C3 Nb2 Ti2 (C2/m), (0 0 1) slab, 5.3 Å film
functional: r²SCAN
electronic density of states near the Fermi level (within about 0.2 eV): 0.744 states/eV per atom

Y2PtTe, (11-20) film, about 10 Å thick (on the ordered crystal's own axes), with Pd for the outermost Pt
functional: GGA-PBEsol
electronic density of states near the Fermi level (within about 0.2 eV): 0.575 states/eV per atom

Ti4Mo (P21/m), (010) surface, 8.7 Å film
functional: GGA-PBEsol
electronic density of states near the Fermi level (within about 0.2 eV): 1.746 states/eV per atom

Cu1 Pd3, film, in (0001) orientation,, about 9 Å thick
functional: GGA-PBEsol
electronic density of states near the Fermi level (within about 0.2 eV): 1.251 states/eV per atom

TiRu2Pt2Al3 (P4mm)
functional: r²SCAN+SOC
electronic density of states near the Fermi level (within about 0.2 eV): 0.284 states/eV per atom

PuRu2Si2 (I4/mmm), (100) surface, 4.1 Å film
functional: DFT-LDA
electronic density of states near the Fermi level (within about 0.2 eV): 2.355 states/eV per atom
spin polarization P close to the Fermi level: 66.60 %

CmO2 (Fm-3m)
functional: GGA-PBEsol
remark: doubtful
electronic density of states near the Fermi level (within about 0.2 eV): 0.696 states/eV per atom
Fermi-surface average of vF: 1.939 10⁵ m/s
spin polarization P close to the Fermi level: 100 %

PtAuCuIn (I-4m2), (100) surface, 6.0 Å film
functional: r²SCAN+SOC
remark: doubtful
electronic density of states near the Fermi level (within about 0.2 eV): 0.438 states/eV per atom

Ag6Cu (R-3), (11-20) surface, 11.2 Å film
functional: r²SCAN
electronic density of states near the Fermi level (within about 0.2 eV): 0.293 states/eV per atom

As1 Fe3 (P6_3/mmc), (10-10) slab, 8.7 Å film
functional: optB86b-vdW
electronic density of states near the Fermi level (within about 0.2 eV): 0.751 states/eV per atom
spin polarization P close to the Fermi level: -2.85 %
largest on-site spin moment: 2.463 μB

Ga3 Mg1 Pt1 (I4mm), (1 0 0) slab, 3.8 Å film
functional: MS-B86bl
electronic density of states near the Fermi level (within about 0.2 eV): 0.466 states/eV per atom

Nb1 Pd1 Si1 (P-62m)
functional: GGA-PBEsol
electronic density of states near the Fermi level (within about 0.2 eV): 0.831 states/eV per atom
Hill shear modulus: 103.8 GPa
polycrystalline Young's modulus (Hill): 267.6 GPa
elastic modulus C11: 343.1 GPa
elastic modulus C12: 140.9 GPa
elastic modulus C13: 162.2 GPa

Ga1 Ge2 Ir1 (Cmcm), (1 1 0) slab, 10.7 Å film
functional: DFT-LDA
electronic density of states near the Fermi level (within about 0.2 eV): 0.306 states/eV per atom

TiIrZn2 (F-43m), (110) surface, 8.6 Å film
functional: HSE
remark: doubtful: the cells may differ in a second way, such as a distortion that only some of them made, so their differences needn't come from the stated change
electronic density of states near the Fermi level (within about 0.2 eV): 0.404 states/eV per atom

In4 Ti5 (I4/mmm), (1 1 0) slab, 21.4 Å film
functional: mBEEF
electronic density of states near the Fermi level (within about 0.2 eV): 0.833 states/eV per atom

Hf2Au3 (P4/nmm), (100) surface, 7.0 Å film
functional: rev-vdW-DF2
electronic density of states near the Fermi level (within about 0.2 eV): 0.635 states/eV per atom